Relaxed structures from a DFT study of the reaction N-H* + VO(OiPr)3 → N-VO(OiPr)2* + iPrOH (first ligand exchange) on β-Si3N4(0001) with 6.0 NH2 and 6.0 NH per nm²

They can include metastable forms and reference structures, such as a clean host or a free molecule. Learned potentials proposed many of the starting structures, and made any amorphous part.

A slab (C9H66N69O4Si45V), relaxed in r2SCAN+rVV10 with the first 60 atoms held:
194
Lattice="13.1581 0 0 -6.5791 11.3953 0 0 0 27.5" pbc="T T F"
H 10.907 0.976 6
H 6.859 1.361 6
H 1.971 1.461 6
H 4.328 4.775 6
H 0.28 5.159 6
H 8.55 5.26 6
H -2.251 8.573 6
H 6.859 8.958 6
H 1.971 9.058 6
H 4.546 1.866 6.36
H -0.657 2.727 6.36
H 9.269 3.005 6.359
H -2.033 5.664 6.36
H 5.922 6.525 6.36
H 2.689 6.803 6.359
H 4.546 9.463 6.36
H -0.657 10.323 6.36
H -3.89 10.602 6.359
N 8.772 0 7.197
Si 10.487 0.212 7.197
Si 7.731 1.379 7.197
Si 1.52 2.207 7.197
N -0.203 2.392 7.197
N 4.609 2.426 7.197
N 8.752 2.779 7.197
N 2.193 3.798 7.197
Si 3.908 4.011 7.197
Si 1.152 5.177 7.197
Si 8.099 6.006 7.197
N -1.97 6.225 7.197
N 6.376 6.191 7.197
N 2.173 6.577 7.197
N -4.386 7.597 7.197
Si -2.672 7.809 7.197
Si 7.731 8.975 7.197
Si 1.52 9.804 7.197
N -0.203 9.989 7.197
N 4.609 10.023 7.197
N -4.406 10.375 7.197
N 4.386 0 8.649
N 10.985 1.02 8.649
N 1.97 1.372 8.649
N 6.783 1.406 8.649
Si 5.059 1.591 8.649
Si -1.152 2.42 8.649
Si 9.251 3.586 8.649
N -2.193 3.799 8.649
N 4.406 4.818 8.649
N 0.203 5.205 8.649
N 8.549 5.171 8.649
Si -1.52 5.389 8.649
Si 5.427 6.218 8.649
Si 2.672 7.384 8.649
N 4.386 7.597 8.649
N -2.173 8.617 8.649
N 1.97 8.969 8.649
N 6.782 9.003 8.649
Si 5.059 9.188 8.649
Si -1.152 10.017 8.649
Si -3.908 11.183 8.649
N 8.773 0 10.131
Si 10.494 0.201 10.103
Si 7.739 1.39 10.101
Si 1.506 2.207 10.102
N -0.218 2.391 10.095
N 4.617 2.413 10.094
N 8.761 2.792 10.094
N 2.194 3.798 10.131
Si 3.914 3.998 10.101
Si 1.159 5.188 10.1
Si 8.085 6.007 10.101
N -1.963 6.212 10.094
N 6.36 6.191 10.094
N 2.181 6.591 10.095
N -4.387 7.597 10.13
Si -2.665 7.798 10.102
Si 7.737 8.987 10.103
Si 1.506 9.805 10.102
N -0.218 9.989 10.094
N 4.617 10.01 10.095
N -4.399 10.389 10.095
N 10.992 1.003 11.558
N 1.953 1.374 11.557
N 6.795 1.422 11.555
Si 5.074 1.585 11.554
Si -1.161 2.409 11.558
Si 9.249 3.602 11.554
N -2.191 3.798 11.648
N 4.413 4.801 11.555
N 0.215 5.215 11.552
N 8.53 5.173 11.555
Si -1.504 5.386 11.556
Si 5.415 6.209 11.555
Si 2.665 7.4 11.558
N -2.168 8.599 11.556
N 1.953 8.975 11.557
N 6.793 9.017 11.557
Si 5.073 9.185 11.558
Si -1.163 10.004 11.556
Si -3.912 11.196 11.558
N -2.194 11.394 11.648
N 4.384 7.598 11.65
N -0.156 2.419 12.941
N 4.561 2.447 12.937
N 8.758 2.727 12.937
N -2.023 6.249 12.936
N 6.419 6.221 12.938
N 2.171 6.52 12.938
N -0.156 10.024 12.936
N 4.56 10.049 12.942
N -4.405 10.321 12.941
Si 10.477 0.228 13.02
Si 7.727 1.366 13.014
Si 1.539 2.208 13.02
Si 3.899 4.022 13.014
Si 1.142 5.156 13.015
Si 8.114 6.009 13.014
Si -2.681 7.826 13.021
Si 7.723 8.959 13.02
Si 1.538 9.808 13.02
N 8.773 0.004 13.182
N 2.197 3.796 13.178
N 8.77 7.595 13.18
H 4.133 1.815 13.614
H 9.515 2.679 13.618
H -0.484 3.106 13.621
H -2.427 5.62 13.627
H 2.915 6.493 13.633
H 6.084 6.904 13.617
H 4.139 9.419 13.624
H -3.644 10.262 13.619
H -0.499 10.69 13.626
N 10.916 1.13 14.432
N 6.726 1.318 14.427
N 2.105 1.378 14.43
N 4.355 4.908 14.433
N 0.135 5.066 14.414
N 8.658 5.172 14.431
N -2.252 8.736 14.422
N 6.721 8.886 14.431
N 2.095 8.982 14.434
H 6.053 2.067 14.523
H 8.33 4.222 14.547
H 5.341 5.11 14.532
H -0.537 5.814 14.527
H -1.274 8.958 14.549
H 1.8 0.423 14.558
H 11.897 1.339 14.556
H 1.745 8.043 14.577
H 6.055 9.634 14.558
H 10.505 0.775 15.285
H 7.247 1.185 15.283
H 2.019 1.912 15.284
H 3.978 4.509 15.283
H 0.686 5.003 15.262
H 8.538 5.708 15.28
H -2.617 8.343 15.28
H 7.232 8.698 15.283
H 1.936 9.521 15.276
H 3.317 6.697 16.14
H -1.459 11.392 16.109
H -2.529 4.799 16.165
O -1.383 6.359 16.712
O 1.398 7.002 16.664
H -0.42 3.888 17.044
O -0.558 9.079 17.031
H -2.743 10.546 16.98
H 0.977 11.205 16.999
H 2.394 4.61 17.131
C -2.124 5.202 17.102
C 2.74 6.741 17.072
C -1.813 11.102 17.101
V -0.149 7.407 17.41
H 3.19 8.821 17.389
H 9.289 6.395 17.537
H 4.56 0.61 17.68
C -1.211 4.171 17.739
C 2.8 5.396 17.773
C -0.771 10.256 17.811
C 3.26 7.877 17.932
H -1.779 3.273 17.992
H 3.832 5.14 18.021
C 9.898 5.625 18.015
C 0.557 10.972 17.981
H 9.258 4.772 18.249
H 4.308 7.709 18.187
H 7.003 0.508 18.534
H 1.266 10.344 18.522
H -0.765 4.57 18.654
H 2.216 5.423 18.696
H -1.144 9.945 18.795
H -2.863 6.029 18.948
H 2.682 7.95 18.856
O -0.062 7.235 18.985

A slab (C9H66N69O4Si45V), relaxed in r2SCAN+rVV10 with the first 60 atoms held:
194
Lattice="13.1581 0 0 -6.5791 11.3953 0 0 0 27.5" pbc="T T F"
H 10.907 0.976 6
H 6.859 1.361 6
H 1.971 1.461 6
H 4.328 4.775 6
H 0.28 5.159 6
H 8.55 5.26 6
H -2.251 8.573 6
H 6.859 8.958 6
H 1.971 9.058 6
H 4.546 1.866 6.36
H -0.657 2.727 6.36
H 9.269 3.005 6.359
H -2.033 5.664 6.36
H 5.922 6.525 6.36
H 2.689 6.803 6.359
H 4.546 9.463 6.36
H -0.657 10.323 6.36
H -3.89 10.602 6.359
N 8.772 0 7.197
Si 10.487 0.212 7.197
Si 7.731 1.379 7.197
Si 1.52 2.207 7.197
N -0.203 2.392 7.197
N 4.609 2.426 7.197
N 8.752 2.779 7.197
N 2.193 3.798 7.197
Si 3.908 4.011 7.197
Si 1.152 5.177 7.197
Si 8.099 6.006 7.197
N -1.97 6.225 7.197
N 6.376 6.191 7.197
N 2.173 6.577 7.197
N -4.386 7.597 7.197
Si -2.672 7.809 7.197
Si 7.731 8.975 7.197
Si 1.52 9.804 7.197
N -0.203 9.989 7.197
N 4.609 10.023 7.197
N -4.406 10.375 7.197
N 4.386 0 8.649
N 10.985 1.02 8.649
N 1.97 1.372 8.649
N 6.783 1.406 8.649
Si 5.059 1.591 8.649
Si -1.152 2.42 8.649
Si 9.251 3.586 8.649
N -2.193 3.799 8.649
N 4.406 4.818 8.649
N 0.203 5.205 8.649
N 8.549 5.171 8.649
Si -1.52 5.389 8.649
Si 5.427 6.218 8.649
Si 2.672 7.384 8.649
N 4.386 7.597 8.649
N -2.173 8.617 8.649
N 1.97 8.969 8.649
N 6.782 9.003 8.649
Si 5.059 9.188 8.649
Si -1.152 10.017 8.649
Si -3.908 11.183 8.649
N 8.773 0.001 10.131
Si 10.494 0.201 10.102
Si 7.739 1.39 10.101
Si 1.506 2.207 10.102
N -0.218 2.391 10.095
N 4.617 2.413 10.095
N 8.76 2.792 10.095
N 2.194 3.798 10.131
Si 3.914 3.998 10.101
Si 1.159 5.188 10.101
Si 8.085 6.007 10.101
N -1.963 6.211 10.094
N 6.36 6.191 10.094
N 2.181 6.59 10.095
N -4.387 7.597 10.131
Si -2.665 7.797 10.102
Si 7.737 8.987 10.102
Si 1.507 9.805 10.102
N -0.218 9.989 10.094
N 4.617 10.01 10.095
N -4.399 10.389 10.095
N 10.992 1.004 11.557
N 1.953 1.375 11.557
N 6.795 1.422 11.555
Si 5.075 1.585 11.555
Si -1.161 2.409 11.558
Si 9.247 3.602 11.556
N -2.192 3.798 11.649
N 4.414 4.801 11.556
N 0.215 5.215 11.553
N 8.529 5.174 11.556
Si -1.505 5.386 11.556
Si 5.414 6.209 11.555
Si 2.665 7.4 11.558
N 4.384 7.598 11.649
N -2.168 8.599 11.554
N 1.955 8.974 11.555
N 6.793 9.017 11.557
Si 5.073 9.185 11.558
Si -1.162 10.004 11.556
Si -3.912 11.196 11.558
N -2.193 11.393 11.649
N -0.156 2.42 12.941
N 4.562 2.447 12.938
N 8.755 2.728 12.94
N -2.024 6.25 12.936
N 6.418 6.222 12.938
N 2.172 6.521 12.938
N -0.154 10.022 12.935
N 4.561 10.05 12.941
N -4.405 10.321 12.941
Si 10.478 0.229 13.02
Si 7.726 1.365 13.015
Si 1.539 2.208 13.02
Si 3.899 4.022 13.015
Si 1.143 5.157 13.016
Si 8.113 6.01 13.014
Si -2.683 7.826 13.019
Si 7.723 8.96 13.019
Si 1.54 9.807 13.018
N 8.774 0.004 13.18
N 2.197 3.797 13.179
N 8.769 7.596 13.179
H 4.134 1.816 13.615
H 9.513 2.679 13.62
H -0.485 3.106 13.622
H -2.426 5.62 13.628
H 2.915 6.494 13.635
H 6.083 6.906 13.617
H 4.137 9.42 13.622
H -3.643 10.26 13.618
H -0.494 10.692 13.623
N 10.916 1.132 14.431
N 6.725 1.301 14.427
N 2.104 1.378 14.43
N 4.355 4.907 14.435
N 0.137 5.073 14.418
N 8.653 5.174 14.434
N -2.249 8.739 14.417
N 6.722 8.888 14.431
N 2.103 8.984 14.43
H 6.05 2.045 14.544
H 8.325 4.224 14.545
H 5.341 5.111 14.533
H -0.531 5.825 14.527
H -1.266 8.946 14.536
H 1.798 0.423 14.557
H 11.897 1.341 14.556
H 1.759 8.044 14.578
H 6.054 9.636 14.556
H 10.503 0.782 15.284
H 7.237 1.129 15.281
H 2.016 1.912 15.284
H 3.982 4.504 15.285
H 0.693 5.02 15.264
H 8.513 5.71 15.281
H -2.609 8.344 15.276
H 7.236 8.708 15.283
H 1.949 9.525 15.272
H -1.844 11.084 15.905
H -2.563 4.968 16.189
H 3.383 6.719 16.181
O -1.35 6.489 16.695
O 1.449 7.013 16.653
H -0.479 3.983 17.041
O -0.404 9.177 16.954
C -1.792 11.118 16.992
C -2.128 5.365 17.114
C 2.783 6.767 17.098
H 0.35 11.048 17.081
H 2.452 4.635 17.166
H 4.729 0.765 17.312
V -0.082 7.5 17.386
H 3.202 8.855 17.412
H -2.652 10.581 17.401
C -0.504 10.491 17.495
H -3.821 6.626 17.561
C -1.245 4.306 17.747
C 2.834 5.429 17.813
H -1.844 3.435 18.02
C -3.23 5.843 18.041
C 3.272 7.915 17.962
H 3.86 5.184 18.094
H 4.316 7.76 18.24
H 9.263 5.017 18.302
H -0.767 4.697 18.649
H 2.222 5.46 18.718
H 2.674 7.985 18.874
H -2.8 6.249 18.959
O 0.006 7.316 18.959
C -0.403 10.478 19.007
H 0.53 10.022 19.338
H 6.131 0.104 19.389
H -1.229 9.908 19.439

A slab (C9H66N69O4Si45V), relaxed in r2SCAN+rVV10 with the first 60 atoms held:
194
Lattice="13.1581 0 0 -6.5791 11.3953 0 0 0 27.5" pbc="T T F"
H 10.907 0.976 6
H 6.859 1.361 6
H 1.971 1.461 6
H 4.328 4.775 6
H 0.28 5.159 6
H 8.55 5.26 6
H -2.251 8.573 6
H 6.859 8.958 6
H 1.971 9.058 6
H 4.546 1.866 6.36
H -0.657 2.727 6.36
H 9.269 3.005 6.359
H -2.033 5.664 6.36
H 5.922 6.525 6.36
H 2.689 6.803 6.359
H 4.546 9.463 6.36
H -0.657 10.323 6.36
H -3.89 10.602 6.359
N 8.772 0 7.197
Si 10.487 0.212 7.197
Si 7.731 1.379 7.197
Si 1.52 2.207 7.197
N -0.203 2.392 7.197
N 4.609 2.426 7.197
N 8.752 2.779 7.197
N 2.193 3.798 7.197
Si 3.908 4.011 7.197
Si 1.152 5.177 7.197
Si 8.099 6.006 7.197
N -1.97 6.225 7.197
N 6.376 6.191 7.197
N 2.173 6.577 7.197
N -4.386 7.597 7.197
Si -2.672 7.809 7.197
Si 7.731 8.975 7.197
Si 1.52 9.804 7.197
N -0.203 9.989 7.197
N 4.609 10.023 7.197
N -4.406 10.375 7.197
N 4.386 0 8.649
N 10.985 1.02 8.649
N 1.97 1.372 8.649
N 6.783 1.406 8.649
Si 5.059 1.591 8.649
Si -1.152 2.42 8.649
Si 9.251 3.586 8.649
N -2.193 3.799 8.649
N 4.406 4.818 8.649
N 0.203 5.205 8.649
N 8.549 5.171 8.649
Si -1.52 5.389 8.649
Si 5.427 6.218 8.649
Si 2.672 7.384 8.649
N 4.386 7.597 8.649
N -2.173 8.617 8.649
N 1.97 8.969 8.649
N 6.782 9.003 8.649
Si 5.059 9.188 8.649
Si -1.152 10.017 8.649
Si -3.908 11.183 8.649
N 8.772 -0.001 10.127
Si 10.491 0.201 10.102
Si 7.739 1.389 10.102
Si 1.505 2.209 10.101
N -0.219 2.392 10.095
N 4.619 2.414 10.095
N 8.759 2.793 10.095
N 2.194 3.8 10.132
Si 3.915 3.999 10.101
Si 1.16 5.191 10.102
Si 8.085 6.005 10.102
N -1.961 6.21 10.095
N 6.36 6.19 10.096
N 2.183 6.593 10.097
N -4.386 7.595 10.128
Si -2.665 7.796 10.101
Si 7.74 8.985 10.1
Si 1.506 9.803 10.105
N -0.219 9.987 10.091
N 4.618 10.009 10.097
N -4.4 10.389 10.093
Si -1.166 10.005 11.548
N 4.385 0.001 11.64
N 10.986 1.001 11.555
N 1.954 1.378 11.554
N 6.797 1.42 11.555
Si 5.079 1.584 11.554
Si -1.166 2.405 11.556
Si 9.244 3.6 11.558
N 4.414 4.8 11.558
N 0.217 5.218 11.558
N 8.53 5.174 11.558
Si -1.504 5.383 11.557
Si 5.417 6.207 11.558
Si 2.665 7.407 11.56
N -2.172 8.6 11.553
N 1.949 8.976 11.563
N 6.799 9.01 11.555
Si 5.079 9.185 11.556
Si -3.91 11.201 11.551
N 10.964 3.797 11.65
N 4.387 7.598 11.658
N -0.156 2.419 12.933
N 4.565 2.446 12.938
N 8.747 2.726 12.941
N 6.423 6.22 12.943
N -2.013 6.251 12.938
N 2.185 6.514 12.94
N -0.165 10.015 12.922
N 4.583 10.061 12.938
N -4.4 10.327 12.935
Si 10.478 0.233 13.027
Si 7.723 1.357 13.022
Si 1.535 2.207 13.016
Si 3.899 4.015 13.013
Si 1.145 5.157 13.02
Si 8.121 6.009 13.02
Si -2.675 7.825 13.019
Si 7.733 8.964 13.013
Si 1.524 9.811 13.037
N 8.776 -0.001 13.177
N 2.196 3.795 13.186
N -4.381 7.598 13.183
H 4.163 1.811 13.626
H 9.508 2.676 13.619
H -0.511 3.069 13.632
H -2.423 5.619 13.625
H 2.954 6.44 13.604
H 6.089 6.904 13.621
H -3.647 10.29 13.622
H -0.524 10.65 13.632
H 4.324 9.432 13.69
N 10.912 1.13 14.428
N 6.729 1.278 14.431
N 2.084 1.375 14.434
N 4.353 4.906 14.432
N 0.15 5.096 14.434
N 8.677 5.177 14.43
N -2.23 8.72 14.432
N 6.751 8.902 14.437
H 5.342 5.089 14.541
H 1.784 7.995 14.5
N 1.876 9.002 14.506
H 1.737 0.433 14.559
H 11.889 1.306 14.607
H 6.081 2.027 14.619
H 8.374 4.223 14.564
H -0.509 5.851 14.566
H -1.245 8.897 14.58
H 6.152 9.693 14.631
H 2.643 9.302 15.089
H 10.416 0.892 15.277
H 7.196 0.95 15.264
H 1.963 1.92 15.278
H 3.958 4.519 15.28
H 0.656 4.898 15.286
H 8.627 5.711 15.286
H -2.67 8.387 15.28
H 7.295 8.689 15.263
H 4.032 7.186 15.551
O 4.282 8.988 16.418
H 6.258 7.194 16.568
C 4.138 7.571 16.571
H 1.018 10.452 16.782
H 2.011 7.725 16.92
H 1.514 0.234 16.979
O 6.172 11.034 17.036
O 9.924 0.183 17.19
H 8.338 1.419 17.231
C 5.39 6.98 17.192
H 5.288 5.896 17.276
H 2.729 6.179 17.405
C 2.888 7.259 17.373
V 4.598 10.363 17.472
H -5.112 9.244 17.639
C -5.775 11.295 17.745
C 8.714 0.582 17.836
C 1.138 10.833 17.799
H 0.165 1.896 18.248
H 5.549 7.391 18.192
H 0.165 11.164 18.168
H 2.995 7.622 18.398
C -5.248 10.026 18.389
H 1.489 10.016 18.435
C 0.574 1.016 18.748
H -4.284 10.217 18.863
O 4.587 9.891 18.986
H 7.212 9.667 19.148
C 9.004 1.074 19.241
H 1.51 1.293 19.235
H 9.726 1.891 19.219
H -0.132 0.689 19.515
H 8.087 1.433 19.711
H 9.411 0.262 19.847

A slab (C9H66N69O4Si45V), relaxed in r2SCAN+rVV10 with the first 60 atoms held:
194
Lattice="13.1581 0 0 -6.5791 11.3953 0 0 0 27.5" pbc="T T F"
H 10.907 0.976 6
H 6.859 1.361 6
H 1.971 1.461 6
H 4.328 4.775 6
H 0.28 5.159 6
H 8.55 5.26 6
H -2.251 8.573 6
H 6.859 8.958 6
H 1.971 9.058 6
H 4.546 1.866 6.36
H -0.657 2.727 6.36
H 9.268 3.005 6.359
H -2.033 5.664 6.36
H 5.922 6.525 6.36
H 2.69 6.803 6.359
H 4.546 9.463 6.36
H -0.657 10.323 6.36
H -3.89 10.602 6.359
N 8.772 0 7.197
Si 10.487 0.212 7.197
Si 7.731 1.378 7.197
Si 1.52 2.207 7.197
N -0.203 2.392 7.197
N 4.609 2.426 7.197
N 8.752 2.779 7.197
N 2.193 3.798 7.197
Si 3.908 4.011 7.197
Si 1.152 5.177 7.197
Si 8.099 6.006 7.197
N -1.97 6.225 7.197
N 6.376 6.19 7.197
N 2.173 6.577 7.197
N -4.386 7.597 7.197
Si -2.672 7.809 7.197
Si 7.731 8.975 7.197
Si 1.52 9.804 7.197
N -0.203 9.989 7.197
N 4.609 10.023 7.197
N -4.406 10.375 7.197
N 4.386 0 8.649
N 10.985 1.02 8.649
N 1.97 1.372 8.649
N 6.782 1.406 8.649
Si 5.059 1.591 8.649
Si -1.152 2.42 8.649
Si 9.251 3.586 8.649
N -2.193 3.798 8.649
N 4.406 4.818 8.649
N 0.203 5.205 8.649
N 8.549 5.171 8.649
Si -1.52 5.39 8.649
Si 5.427 6.218 8.649
Si 2.672 7.384 8.649
N 4.386 7.597 8.649
N -2.173 8.617 8.649
N 1.97 8.969 8.649
N 6.782 9.003 8.649
Si 5.059 9.188 8.649
Si -1.152 10.017 8.649
Si -3.908 11.183 8.649
N 8.772 0 10.13
Si 10.494 0.2 10.103
Si 7.738 1.39 10.103
Si 1.506 2.208 10.102
N -0.219 2.392 10.094
N 4.618 2.414 10.095
N 8.759 2.793 10.094
N 2.193 3.799 10.133
Si 3.915 3.999 10.103
Si 1.159 5.189 10.102
Si 8.085 6.006 10.102
N -1.963 6.211 10.096
N 6.36 6.191 10.096
N 2.181 6.589 10.094
N -4.386 7.597 10.135
Si -2.665 7.797 10.102
Si 7.737 8.988 10.103
Si 1.506 9.806 10.101
N -0.22 9.989 10.094
N 4.618 10.01 10.095
N -4.398 10.389 10.096
N 4.388 0.002 11.649
N 10.991 0.999 11.555
N 1.955 1.376 11.556
N 6.797 1.421 11.557
Si 5.079 1.589 11.557
Si -1.164 2.405 11.555
Si 9.245 3.599 11.558
N 10.964 3.796 11.649
N 4.413 4.803 11.557
N 0.215 5.218 11.557
N 8.53 5.174 11.559
Si -1.505 5.382 11.556
Si 5.415 6.21 11.556
Si 2.667 7.402 11.554
N 4.385 7.599 11.649
N -2.167 8.6 11.558
N 1.949 8.973 11.552
N 6.795 9.018 11.559
Si 5.072 9.188 11.56
Si -1.161 10.007 11.557
Si -3.908 11.199 11.556
N -0.147 2.431 12.928
N 4.562 2.456 12.936
N 8.753 2.725 12.941
N -2.022 6.247 12.938
N 6.42 6.224 12.94
N 2.179 6.512 12.929
N -0.157 10.021 12.939
N 4.562 10.05 12.943
N -4.399 10.321 12.938
Si 10.478 0.231 13.027
Si 7.722 1.361 13.027
Si 1.543 2.209 13.018
Si 3.899 4.028 13.02
Si 1.145 5.157 13.018
Si 8.114 6.009 13.019
Si -2.682 7.822 13.018
Si 7.725 8.962 13.02
Si 1.539 9.803 13.019
N 2.196 3.798 13.191
N -4.387 7.598 13.191
N 2.194 11.393 13.19
H 4.165 1.823 13.627
H 9.524 2.659 13.608
H -0.494 3.098 13.615
H -2.44 5.613 13.619
H 2.93 6.481 13.617
H 6.079 6.9 13.622
H 4.134 9.419 13.621
H -3.645 10.281 13.623
H -0.487 10.715 13.61
N 10.935 1.161 14.396
N 6.717 1.297 14.424
N 2.094 1.373 14.431
N 4.344 4.927 14.434
N 0.145 5.098 14.43
N 8.667 5.167 14.429
N -2.225 8.717 14.43
N 2.095 8.933 14.396
N 6.726 8.909 14.435
H 11.915 1.369 14.518
H 8.359 4.209 14.529
H 1.763 7.986 14.505
H -1.237 8.916 14.522
H 6.068 9.671 14.547
H 1.769 0.424 14.554
H 6.069 2.053 14.585
H 5.328 5.119 14.56
H -0.526 5.844 14.554
H 7.164 0.971 15.272
H 10.477 0.971 15.276
H 2.002 1.907 15.284
H 3.924 4.58 15.285
H 0.644 4.9 15.286
H 8.559 5.686 15.29
H -2.605 8.34 15.288
H 7.246 8.748 15.288
H 2.081 9.451 15.264
H 10.431 3.662 16.116
H 4.603 8.456 16.11
H -1.012 10.66 16.246
H -0.014 8.45 16.753
O 3.588 10.035 16.837
O 0.9 10.93 16.815
H 7.988 3.443 16.908
H -1.443 2.937 17.093
C 10.761 3.465 17.138
H 2.515 7.609 17.106
C 4.295 8.824 17.097
O 9.61 1.385 17.222
C -0.425 10.528 17.164
H 6.135 9.892 17.443
H -2.24 4.419 17.646
C -0.419 9.063 17.561
V 2.469 11.154 17.597
C 3.376 7.807 17.747
H -1.435 8.725 17.776
H 5.616 1.078 17.916
C 9.729 2.641 17.887
C 8.363 3.304 17.925
H 3.909 6.868 17.905
C 5.519 9.138 17.937
H 6.119 8.237 18.084
C 5.606 0.039 18.25
H 8.427 4.279 18.413
H 7.653 2.688 18.479
H 0.19 8.918 18.456
H -2.003 11.161 18.487
H 3.024 8.176 18.714
H 10.073 2.445 18.91
H 5.217 9.518 18.915
O 2.349 10.934 19.163
H -0.37 11.347 19.156

A slab (C6H58N69O3Si45V), relaxed in r2SCAN+rVV10 with the first 60 atoms held:
182
Lattice="13.1581 0 0 -6.5791 11.3953 0 0 0 27.5" pbc="T T F"
H 10.907 0.976 6
H 6.859 1.361 6
H 1.971 1.461 6
H 4.328 4.775 6
H 0.28 5.159 6
H 8.55 5.26 6
H -2.251 8.573 6
H 6.859 8.958 6
H 1.971 9.058 6
H 4.546 1.866 6.36
H -0.657 2.727 6.36
H 9.269 3.005 6.359
H -2.033 5.664 6.36
H 5.922 6.525 6.36
H 2.689 6.803 6.359
H 4.546 9.463 6.36
H -0.657 10.323 6.36
H -3.89 10.602 6.359
N 8.772 0 7.197
Si 10.487 0.212 7.197
Si 7.731 1.379 7.197
Si 1.52 2.207 7.197
N -0.203 2.392 7.197
N 4.609 2.426 7.197
N 8.752 2.779 7.197
N 2.193 3.798 7.197
Si 3.908 4.011 7.197
Si 1.152 5.177 7.197
Si 8.099 6.006 7.197
N -1.97 6.225 7.197
N 6.376 6.191 7.197
N 2.173 6.577 7.197
N -4.386 7.597 7.197
Si -2.672 7.809 7.197
Si 7.731 8.975 7.197
Si 1.52 9.804 7.197
N -0.203 9.989 7.197
N 4.609 10.023 7.197
N -4.406 10.375 7.197
N 4.386 0 8.649
N 10.985 1.02 8.649
N 1.97 1.372 8.649
N 6.783 1.406 8.649
Si 5.059 1.591 8.649
Si -1.152 2.42 8.649
Si 9.251 3.586 8.649
N -2.193 3.799 8.649
N 4.406 4.818 8.649
N 0.203 5.205 8.649
N 8.549 5.171 8.649
Si -1.52 5.389 8.649
Si 5.427 6.218 8.649
Si 2.672 7.384 8.649
N 4.386 7.597 8.649
N -2.173 8.617 8.649
N 1.97 8.969 8.649
N 6.782 9.003 8.649
Si 5.059 9.188 8.649
Si -1.152 10.017 8.649
Si -3.908 11.183 8.649
N 8.772 -0.001 10.133
Si 10.493 0.201 10.104
Si 7.738 1.392 10.104
Si 1.505 2.208 10.102
N -0.22 2.391 10.095
N 4.619 2.414 10.094
N 8.762 2.792 10.094
N 2.193 3.798 10.132
Si 3.914 3.998 10.101
Si 1.159 5.188 10.102
Si 8.086 6.006 10.102
N -1.962 6.212 10.094
N 6.361 6.191 10.094
N 2.182 6.589 10.093
N -4.386 7.598 10.132
Si -2.665 7.797 10.102
Si 7.738 8.988 10.102
Si 1.505 9.805 10.099
N -0.22 9.988 10.093
N 4.616 10.009 10.097
N -4.399 10.39 10.095
N 4.384 0.004 11.645
N 10.989 0.999 11.56
N 1.95 1.377 11.558
N 6.8 1.421 11.557
Si 5.081 1.589 11.556
Si -1.164 2.407 11.559
Si 9.247 3.6 11.557
N -2.192 3.798 11.647
N 4.41 4.802 11.555
N 0.217 5.224 11.558
N 8.533 5.175 11.557
Si -1.505 5.385 11.556
Si 5.419 6.205 11.555
Si 2.672 7.398 11.551
N 4.389 7.597 11.649
N -2.168 8.6 11.556
N 1.947 8.967 11.553
N 6.795 9.019 11.558
Si 5.074 9.185 11.558
Si -1.169 10.009 11.551
Si -3.912 11.202 11.555
N -0.154 2.429 12.937
N 4.563 2.456 12.933
N 8.755 2.724 12.936
N 6.425 6.22 12.936
N -2.019 6.25 12.936
N 2.198 6.51 12.939
N -0.166 10.033 12.93
N 4.551 10.049 12.94
N -4.401 10.323 12.938
Si 10.474 0.234 13.032
Si 7.718 1.369 13.034
Si 1.539 2.21 13.022
Si 3.9 4.023 13.018
Si 1.144 5.157 13.021
Si 8.119 6.006 13.022
Si -2.679 7.824 13.019
Si 7.727 8.961 13.018
Si 1.524 9.818 13.004
N 2.195 3.799 13.184
N -4.385 7.598 13.188
N 2.188 11.391 13.199
H 4.169 1.823 13.628
H 9.502 2.683 13.63
H -0.496 3.101 13.623
H -2.433 5.617 13.62
H 2.988 6.402 13.579
H 6.079 6.888 13.623
H -3.645 10.28 13.62
H -0.502 10.712 13.612
H 4.213 9.419 13.662
H 1.806 7.885 14.241
N 10.915 1.141 14.429
N 6.723 1.312 14.423
N 2.099 1.377 14.43
N 4.336 4.936 14.42
N 0.147 5.11 14.429
N 8.678 5.175 14.428
N -2.228 8.723 14.427
N 1.935 8.888 14.412
N 6.725 8.905 14.43
H 11.894 1.364 14.536
H -0.52 5.861 14.539
H 1.781 0.427 14.563
H 6.059 2.044 14.611
H 8.373 4.223 14.572
H 5.316 5.128 14.571
H -1.244 8.917 14.556
H 6.087 9.676 14.571
H 10.527 0.745 15.278
H 7.066 0.848 15.252
H 2.029 1.913 15.285
H 3.875 4.654 15.274
H 0.66 4.96 15.288
H 8.64 5.711 15.283
H -2.65 8.388 15.283
H 7.227 8.687 15.28
H -1.878 11.087 15.895
V 2.01 9.437 16.151
O 3.522 10.327 16.439
O 0.623 10.499 16.508
H 5.148 8.229 16.592
H 5.481 10.703 16.728
C -1.616 11.222 16.945
O 1.903 8.136 17.047
H 5.276 0.863 17.097
H -0.836 9.236 17.211
C 4.664 10.216 17.282
C -0.505 10.273 17.359
C 5.027 8.765 17.535
H -2.506 11.04 17.552
H 4.245 8.272 18.114
H 5.964 8.709 18.094
H 10.71 0.624 18.344
C 4.405 10.987 18.565
C -0.085 10.46 18.805
H 6.862 0.083 18.956
H 0.706 9.756 19.066
H 3.586 10.521 19.118
H 5.294 10.988 19.198
H -0.931 10.293 19.475
